Computed values

## In2Al5GaSe4S4 (space group #8)
B3LYP results
computed band gap: 2.36 eV

## D019 YAl3, substitutional gallium impurity at the aluminum site, 1 in 18
DFT (r2SCAN) results
substitution energy: -0.17 eV

## CuInCl4 (space group #82)
PET-OMAD-S (machine-learned potential) results
remark: doubtful: it relaxed to a cell whose proportions differ from the given one's by over 8%
bulk modulus: 5 GPa

## Sr2IrAuC (space group #123), substitutional calcium impurity at the strontium site, 1 in 12
DFT-PBEsol results
density of states within about 0.4 eV of the Fermi level: 0.351 states/eV per atom

## Pt3Cu4(101) surface (space group #139), 8.2 Å film
DFT (r2SCAN) results
work function: 4.92 eV

## TiRhAl5 (space group P4/mmm), neutral Ti vacancy, 28-atom cell, from the pure elements
DFT-PBEsol results
formation energy: 1.51 eV

## Mg2Au2Ag3 (space group #12)
PET-OMAD-S (machine-learned potential) results
volume: 17.0 Å³/atom

## W4Mo4Cr(001) surface (space group #69), 13.2 Å film
DFT (r2SCAN) results
mean distance to the nearest neighbour: 2.635 Å
distance between the film's outermost nuclei: 10.89 Å
shortest distance between two atoms: 2.579 Å

## Ti4SnSiN2 (space group #187), substitutional chlorine impurity at the nitrogen site, 1 in 8
DFT (r2SCAN) results
remark: doubtful
substitution energy: 4.10 eV

## BiTaO4 (space group #2), substitutional nickel impurity at the bismuth site (site 2 of 2), 25% Ni
hybrid DFT (HSE06) results
lattice constant a: 5.527 Å
lattice constant b: 7.689 Å
lattice constant c: 7.848 Å
mean distance from the doped site to its 7 nearest neighbours: 2.322 Å
change in volume per atom: -0.442 %

## HfTa5W6 (space group #71)
DFT (r2SCAN) results
lattice constant a: 4.583 Å
lattice constant b: 6.480 Å
lattice constant c: 13.75 Å
density: 17.78 g/cm³
mean distance to the nearest neighbour: 2.788 Å
shortest distance between two atoms: 2.783 Å

## Ti4ZnAl11 (space group P4mm)
rSCAN results
density of states within about 0.4 eV of the Fermi level: 0.339 states/eV per atom

## In4S2Se3Te, sheet
HISS+SOC results
remark: doubtful
ionization potential: 6.49 eV

## Bi2OS2 (space group #129), substitutional carbon impurity at the sulfur site (4-fold site), 12.5% C
HSE06+D3(BJ) results
remark: doubtful
net spin moment of the cell: 2 μB
largest spin moment on one atom: 0.851 μB

## Ba2Sr2Au4AsP3 (space group #5)
DFT-PBEsol results
remark: doubtful: it relaxed to a cell whose proportions differ from the given one's by over 8%
density of states within about 0.4 eV of the Fermi level: 0.282 states/eV per atom
energy of mixing from BaSrAu2P2 and BaSrAu2As2 in the I-4m2 structure: 1.386 meV/atom

## cubic double perovskite Sr2GaTaO6, neutral missing oxygen atom, 40-atom cell
DFT (r2SCAN) results
mean outward shift of the defect site's first shell of neighbours: -0.292 Å
largest shift of a host atom: 0.584 Å

## CaCuBi2 (space group #129), substitutional tin impurity at the bismuth site (8-fold site), 1 in 16
hybrid DFT (HSE06) results
substitution energy: 0.25 eV

## Sc2In2GaN5 (space group #71), neutral missing nitrogen atom (next to 4 In and 2 Sc), 30-atom cell, from the pure elements
DFT (r2SCAN) results
formation energy: 2.63 eV

## Mg6AuGa (space group #139)
DFT-PBEsol results
volume: 19.9 Å³/atom

## chalcopyrite CuAlSe2
DFT (r2SCAN) results
lattice constant a: 5.595 Å
lattice constant c: 11.05 Å
experiment: a = 5.6, c = 10.91 Å (chalcopyrite)

## Zr5Ir3 (space group P63/mcm)
DFT-PBEsol results
density of states within about 0.4 eV of the Fermi level: 0.842 states/eV per atom

## MnFe6PtNi8 (space group #107), substitutional cobalt impurity at the iron site (site 3 of 6), 8.33% Co
DFT (r2SCAN) results
density of states within about 0.4 eV of the Fermi level: 0.622 states/eV per atom
spin polarisation near the Fermi level: -58.43 %
net spin moment of the cell: 53.72 μB
largest spin moment on one atom: 3.548 μB

## ZrTi3Sb2P2 (space group P3m1), neutral Ti-on-Sb antisite (next to 6 Ti), 32-atom cell
DFT (r2SCAN) results
density of states within about 0.4 eV of the Fermi level: 0.581 states/eV per atom

## Zr3SiO (space group Cmcm)
TM results
density of states within about 0.4 eV of the Fermi level: 0.432 states/eV per atom